Formula; Symmetry; Functional; Remark; Formation energy [eV/atom]
cubic InPtZr; F-43m, cubic; HSE06; doubtful: it includes the strain energy of another functional's geometry; -0.9
trigonal Zn3ZrY2; P-3m1, trigonal; HSE06; doubtful: it includes the strain energy of another functional's geometry; -0.3
MgRh2; Fd-3m; r²SCAN; -; -0.2
HfNi4P2; P42/mnm; HSE06; doubtful: it includes the strain energy of another functional's geometry; -0.8